TaNiTe₂ (space group Pmna); r2SCAN+rVV10; D(E) averaged from about 0.4 eV below to about 0.4 eV above EF: 0.433 states/eV per atom
NiAs-type AlP (space group P63/mmc), (11-20) surface, 7.2 Å film; OFR2; D(E) averaged from about 0.4 eV below to about 0.4 eV above EF: 0.256 states/eV per atom